Calculated properties

Compound, Space group, Functional, Density [g/cm³], Energy above competing phases [meV/atom], Cohesive energy [eV/atom]
AgI₆ScTl₂, #225, DFT-r2SCAN, 5.53, 91, 2.72